Calculated properties

| Formula | Symmetry | System | Theory | Remark | Result |
|---|---|---|---|---|---|
| SiC (silicon carbide) | F4̄3m | substitutional P on the C site at the C-core 30° Shockley partial, Burgers vector 1/6⟨112⟩, line along ⟨110⟩, glide plane (111), core structure: glide set, with its core atoms paired along the line, one defect per 12.3 Å of line | DFT (r2SCAN) | this method missed its lab check in Si | binding energy to the dislocation in charge state +1 (positive = attractive) 1.24 eV |
| bare W(110) | - | one impact of a neutral 25 eV Kr atom, incident along the normal, aimed at a point 0.1 Å from the highest W atom, on a line that passes 0.10 Å from W at the top and 1.48 Å from W 2.1 Å below the top, slab at 0 K | r2SCAN molecular dynamics | one trajectory, not a mean | final KE of the retained atoms (t = 368 fs) 6.51 eV; final ΔE_pot (t = 368 fs) 7.57 eV; total energy absorbed by the damping that represents the bulk at the final time of 368 fs 5.04 eV |